Calculated properties

amorphous mixed oxide of indium, gallium and zinc in the atomic proportions 1:3:6, Zn atom (bonded to 4 O; 3.60 Å from the defect) at interstitial H (charge -1; as H on metal; nearest metals Zn at 1.6 Å, Ga at 2.4 Å, Zn at 2.8 Å, Zn at 2.9 Å and Zn at 3.0 Å); r²SCAN (remark: such values missed their lab check; a learned potential made the glass; usually not the lowest form at this charge); quadrupole coupling C_Q of ⁶⁷Zn: 21.0 MHz; field-gradient asymmetry η: 0.82
reduced-density amorphous InGaZnO4 (ρ = 4.75 g cm⁻³), Zn atom (bonded to 4 O; 3.85 Å from the defect) at an O vacancy holding one H (charge -1; as H on metal; the missing O was bonded to 2 In and 1 Ga; nearest metals Ga at 1.6 Å, In at 2.3 Å, Ga at 3.3 Å, In at 3.6 Å and In at 3.7 Å); HSE06 on r2SCAN geometries (remark: such values missed their lab check; a learned potential made the glass; metals trap two of the electrons, and in HSE06 such forms are almost never as stable as charge +1); quadrupole coupling C_Q of ⁶⁷Zn: -16.6 MHz
gallium zinc oxide (amorphous, 1 Ga per 1 Zn), Zn atom (neighbours O at 1.93, 1.94, 1.96 and 2.33 Å; nearest metal Zn at 2.89 Å; 2.58 Å from the defect) at interstitial H (charge +1; as a hydroxyl; nearest metals Ga at 2.4 Å, Ga at 2.6 Å, Zn at 2.6 Å, Zn at 2.6 Å and Zn at 2.6 Å); HSE06 on r2SCAN geometries (remark: such values missed their lab check; a learned potential made the glass; includes a lasting rearrangement of the glass); quadrupole coupling C_Q of ⁶⁷Zn: 40.6 MHz; field-gradient asymmetry η: 0.36
indium zinc oxide (amorphous, 1 In per 1 Zn), Zn atom (bonded to 4 O; 3.53 Å from the defect) at an O vacancy (charge 0; the missing O was bonded to 2 In and 1 Zn; nearest metals Zn at 1.7 Å, In at 1.7 Å, In at 2.1 Å, In at 3.2 Å and In at 3.4 Å); LAK on r2SCAN geometries (remark: such values missed their lab check; a learned potential made the glass); quadrupole coupling C_Q of ⁶⁷Zn: -28.6 MHz
amorphous In-Ga-Zn oxide (In:Ga:Zn = 1:1:2), Zn atom (bonded to 4 O at 1.93 to 2.06 Å), defect-free, quenched sample 5; r²SCAN (remark: such values missed their lab check; a learned potential made the glass); quadrupole coupling C_Q of ⁶⁷Zn: 16.8 MHz; field-gradient asymmetry η: 0.43
amorphous mixed oxide of indium, gallium and zinc in the atomic proportions 4:1:1, Zn atom (bonded to 4 O; 3.31 Å from the defect) at interstitial H (charge -1; as H on metal; nearest metals In at 1.8 Å, In at 2.5 Å, In at 2.9 Å, Zn at 3.3 Å and Zn at 3.5 Å); LAK on r2SCAN geometries (remark: such values missed their lab check; a learned potential made the glass; usually not the lowest form at this charge; includes a lasting rearrangement of the glass); quadrupole coupling C_Q of ⁶⁷Zn: 33.1 MHz
amorphous mixed oxide of indium, gallium and zinc in the atomic proportions 1:3:2, Zn atom (bonded to 4 O at 1.91 to 2.02 Å), pristine structure from quench run 4; r2SCAN with semicore states (remark: such values missed their lab check; a learned potential made the glass); quadrupole coupling C_Q of ⁶⁷Zn: -21.5 MHz
gallium zinc oxide (amorphous, 1 Ga per 5 Zn), Zn atom (bonded to 4 O; 3.73 Å from the defect) at an O vacancy holding one H (charge -1; as H on metal; the missing O was bonded to 4 Zn; nearest metals Zn at 1.4 Å, Zn at 1.6 Å, Zn at 1.8 Å, Zn at 2.2 Å and Zn at 3.6 Å); r²SCAN (remark: such values missed their lab check; a learned potential made the glass; metals trap two of the electrons, and in HSE06 such forms are almost never as stable as charge +1); quadrupole coupling C_Q of ⁶⁷Zn: 19.2 MHz; field-gradient asymmetry η: 0.69
gallium zinc oxide (amorphous, 1 Ga per 2 Zn), Zn atom (bonded to 4 O at 1.89 to 2.04 Å), pristine structure from quench run 1; r²SCAN (remark: such values missed their lab check; a learned potential made the glass); quadrupole coupling C_Q of ⁶⁷Zn: 22.2 MHz; field-gradient asymmetry η: 0.39
indium zinc oxide (amorphous, 1 In per 5 Zn), Zn atom (bonded to 4 O; 3.14 Å from the defect) at interstitial H (charge -1; as H on metal; nearest metals Zn at 1.6 Å, Zn at 1.7 Å, Zn at 2.4 Å, Zn at 2.6 Å and Zn at 3.1 Å); r²SCAN (remark: such values missed their lab check; a learned potential made the glass; usually not the lowest form at this charge); quadrupole coupling C_Q of ⁶⁷Zn: 12.2 MHz; field-gradient asymmetry η: 0.33
amorphous In-Ga-Zn oxide (In:Ga:Zn = 5:1:6), Zn atom (bonded to 4 O at 1.95 to 2.00 Å) (the lower in coupling of 2 such), defect-free, quenched sample 1; LAK on r2SCAN geometries (remark: such values missed their lab check; a learned potential made the glass); quadrupole coupling C_Q of ⁶⁷Zn: -7.8 MHz
amorphous mixed oxide of indium, gallium and zinc in the atomic proportions 1:1:4, Zn atom (bonded to 4 O; 3.68 Å from the defect) at an O vacancy holding one H (charge +1; as H on metal; the missing O was bonded to 1 Ga and 2 Zn; nearest metals Zn at 1.9 Å, Ga at 1.9 Å, Zn at 2.3 Å, Zn at 3.5 Å and In at 3.6 Å); LAK on r2SCAN geometries (remark: such values missed their lab check; a learned potential made the glass); quadrupole coupling C_Q of ⁶⁷Zn: -10.9 MHz
amorphous In-Ga-Zn oxide (In:Ga:Zn = 4:2:3), Zn atom (bonded to 4 O; 2.97 Å from the defect) at interstitial H (charge -1; as a hydroxyl; nearest metals Zn at 2.4 Å, Ga at 2.5 Å, Zn at 3.0 Å, In at 3.2 Å and Ga at 3.3 Å); HSE06 on r2SCAN geometries (remark: such values missed their lab check; a learned potential made the glass; it may ionize in a larger cell; metals trap two of the electrons, and in HSE06 such forms are almost never as stable as charge +1; includes a lasting rearrangement of the glass); quadrupole coupling C_Q of ⁶⁷Zn: 31.4 MHz
amorphous mixed oxide of indium, gallium and zinc in the atomic proportions 2:1:1, Zn atom (bonded to 5 O; 3.95 Å from the defect) at interstitial H (charge -1; as H on metal; nearest metals Ga at 1.7 Å, Ga at 1.7 Å, Ga at 2.8 Å, Ga at 3.1 Å and Zn at 3.3 Å); HSE06 on r2SCAN geometries (remark: such values missed their lab check; a learned potential made the glass; usually not the lowest form at this charge); quadrupole coupling C_Q of ⁶⁷Zn: 20.9 MHz
indium zinc oxide (amorphous, 1 In per 3 Zn), Zn atom (bonded to 3 O; to 4 O without the defect; 1.63 Å from the defect) at an O vacancy (charge 0; the missing O was bonded to 2 In and 2 Zn; nearest metals Zn at 1.6 Å, Zn at 1.8 Å, In at 1.9 Å, In at 2.8 Å and Zn at 2.9 Å); LAK on r2SCAN geometries (remark: such values missed their lab check; a learned potential made the glass); quadrupole coupling C_Q of ⁶⁷Zn: -13.1 MHz
amorphous mixed oxide of indium, gallium and zinc in the atomic proportions 3:2:1, Zn atom (bonded to 4 O at 1.94 to 2.01 Å), pristine structure from quench run 2; r2SCAN with semicore states (remark: such values missed their lab check; a learned potential made the glass); quadrupole coupling C_Q of ⁶⁷Zn: -17.0 MHz
amorphous mixed oxide of indium, gallium and zinc in the atomic proportions 2:1:2, Zn atom (bonded to 5 O; 2.58 Å from the defect) at an O vacancy holding two H (charge +2; as one H on metal and a hydroxyl; the missing O was bonded to 3 In and 1 Ga; nearest metals Ga at 1.8 Å, In at 2.3 Å, In at 2.5 Å, In at 2.5 Å and Ga at 3.6 Å); HSE06 on r2SCAN geometries (remark: such values missed their lab check; a learned potential made the glass; the sign means little, as η is near 1); quadrupole coupling C_Q of ⁶⁷Zn: -16.1 MHz
amorphous mixed oxide of indium, gallium and zinc in the atomic proportions 5:1:3, Zn atom (bonded to 4 O; to 5 O without the defect; 3.71 Å from the defect) at interstitial H (charge -1; as H on metal; nearest metals In at 1.8 Å, Zn at 1.9 Å, In at 2.3 Å, Ga at 2.5 Å and Zn at 3.4 Å); LAK on r2SCAN geometries (remark: such values missed their lab check; a learned potential made the glass; usually not the lowest form at this charge); quadrupole coupling C_Q of ⁶⁷Zn: -27.5 MHz